Simulation summary

crystal	symmetry	functional	remark	result
ordered GaAs<sub>0.2</sub>Sb<sub>0.8</sub>	I-4m2	rev-vdW-DF2	doubtful: it includes the strain energy of another functional's geometry	formation energy per atom -0.15 eV per atom
CsIn<sub>4</sub>Cl<sub>5</sub>	I4/m	rev-vdW-DF2	-	calculated min. direct gap 2.213 eV